DFT results

According to G0W0@r²SCAN (with r²SCAN's spin-orbit coupling added), Cs2HfO3 (Cmcm) has a calculated spin-orbit-corrected G0W0 minimum direct gap of 6.22 eV and a calculated energy of the minimum direct gap above Eg in G₀W₀ with SO coupling of 0.04 eV. According to G0W0@r²SCAN (with r²SCAN's spin-orbit coupling added), magnesium gallium oxide (Pnma) has a calculated spin-orbit-corrected G0W0 minimum direct gap of 5.77 eV and a calculated energy of the minimum direct gap above Eg in G₀W₀ with SO coupling of 0.13 eV. According to G0W0@r²SCAN (with r²SCAN's spin-orbit coupling added), Sn4TeBr6 (R3) has a calculated spin-orbit-corrected G0W0 minimum direct gap of 2.70 eV and a calculated energy of the minimum direct gap above Eg in G₀W₀ with SO coupling of 0.03 eV. At the G0W0@r²SCAN (with r²SCAN's spin-orbit coupling added) level, As2O5 (P41212) shows a calculated spin-orbit-corrected G0W0 minimum direct gap of 4.73 eV and a calculated energy of the minimum direct gap above Eg in G₀W₀ with SO coupling of 0.00 eV. At the G0W0@r²SCAN (with r²SCAN's spin-orbit coupling added) level, RbLiBa2Hg2Se2S2F2 (C2/m) shows a calculated spin-orbit-corrected G0W0 minimum direct gap of 2.50 eV and a calculated energy of the minimum direct gap above Eg in G₀W₀ with SO coupling of 0.10 eV. At the G0W0@r²SCAN (with r²SCAN's spin-orbit coupling added) level, Cs7Ca2H11 (I4/mmm) shows a calculated spin-orbit-corrected G0W0 minimum direct gap of 5.01 eV and a calculated energy of the minimum direct gap above Eg in G₀W₀ with SO coupling of 0.00 eV. At the G0W0@r²SCAN (with r²SCAN's spin-orbit coupling added) level, Ga2AlAs3 (Pmn21) shows a calculated spin-orbit-corrected G0W0 minimum direct gap of 1.92 eV and a calculated energy of the minimum direct gap above Eg in G₀W₀ with SO coupling of 0.00 eV. According to G0W0@r²SCAN (with r²SCAN's spin-orbit coupling added), Ag2HgGeTe2S2 (C2) has a calculated spin-orbit-corrected G0W0 minimum direct gap of 0.74 eV and a calculated energy of the minimum direct gap above Eg in G₀W₀ with SO coupling of 0.00 eV. According to G0W0@r²SCAN (with r²SCAN's spin-orbit coupling added), GeAs2O7 (Pnn2) has a calculated spin-orbit-corrected G0W0 minimum direct gap of 5.84 eV and a calculated energy of the minimum direct gap above Eg in G₀W₀ with SO coupling of 0.07 eV. At the G0W0@r²SCAN (with r²SCAN's spin-orbit coupling added) level, pyrochlore lutetium stannate shows a calculated spin-orbit-corrected G0W0 minimum direct gap of 4.98 eV and a calculated energy of the minimum direct gap above Eg in G₀W₀ with SO coupling of 0.00 eV. At the G0W0@r²SCAN (with r²SCAN's spin-orbit coupling added) level, ordered GaSe0.5S0.5 (P-3m1) shows a calculated spin-orbit-corrected G0W0 minimum direct gap of 2.59 eV and a calculated energy of the minimum direct gap above Eg in G₀W₀ with SO coupling of 0.03 eV. At the G0W0@r²SCAN (with r²SCAN's spin-orbit coupling added) level, LiZnBeAlS4 (Pc) shows a calculated spin-orbit-corrected G0W0 minimum direct gap of 5.39 eV. According to G0W0@r²SCAN (with r²SCAN's spin-orbit coupling added), MgZn2Be2Te5 (C2) has a calculated spin-orbit-corrected G0W0 minimum direct gap of 3.33 eV and a calculated energy of the minimum direct gap above Eg in G₀W₀ with SO coupling of 0.24 eV. At the G0W0@r²SCAN (with r²SCAN's spin-orbit coupling added) level, iodargyrite (silver monoiodide) shows a calculated spin-orbit-corrected G0W0 minimum direct gap of 2.65 eV and a calculated energy of the minimum direct gap above Eg in G₀W₀ with SO coupling of 0.00 eV. According to G0W0@r²SCAN (with r²SCAN's spin-orbit coupling added), Li4MgCdAs2Te (P3m1) has a calculated spin-orbit-corrected G0W0 minimum direct gap of 1.97 eV and a calculated energy of the minimum direct gap above Eg in G₀W₀ with SO coupling of 0.00 eV. At the G0W0@r²SCAN (with r²SCAN's spin-orbit coupling added) level, MgHfN2 (I41/amd) shows a calculated spin-orbit-corrected G0W0 minimum direct gap of 1.86 eV and a calculated energy of the minimum direct gap above Eg in G₀W₀ with SO coupling of 0.00 eV.